DFT results

Task: estimate the the RPA on the volume (on PBEsol's orbitals) result for chalcopyrite zinc silicon arsenide.
Answer: RPA atomic volume 21.73 Å³/atom

Task: estimate the r²SCAN result for SrLu₂Al₂O₇ (I4/mmm).
Answer: ρ_calc 7.71 g/cm^3, energy relative to competing phases 38 meV per atom and cohesive energy per atom 6.64 eV/atom

Task: estimate the r²SCAN result for MgBe(SO₄)₂ (C2).
Answer: ΔE_f -2.0 eV/atom

Q: What does PBE give for LuRuB₂ (Pnma)?
A: The ΔE_f is -0.6 eV/atom.

Task: estimate the PET-MAD, harmonic (on a structure that the potential relaxed and DFT didn't) result for NaRe₂O₆ (P4/mmm).
Answer: frequency of the softest zone-centre optic mode with a machine-learning interatomic potential (negative when imaginary) 82 cm^-1, ω_max(Γ) (MLIP, no LO-TO splitting) 720 cm^-1, lowest phonon frequency at cell-doubling wavevectors from a machine-learning potential (negative if imaginary) -67 cm^-1, wavenumber of the largest imaginary mode from a machine-learned force field (written as negative, 0 if absent) -67 cm^-1 and highest phonon frequency from a machine-learned interatomic potential 798 cm^-1

Q: What does PBE give for RhSb (P63/mmc)?
A: The ΔE_f is -0.5 eV/atom.

Task: estimate the r²SCAN result for LuTaO4 (I41/amd).
Answer: K_0 149 GPa

Task: estimate the PBEsol result for U₃NiRu₂Al₃ (P6̄2m).
Answer: Hubbard-I f-to-conduction-band excitation energy 2.7 eV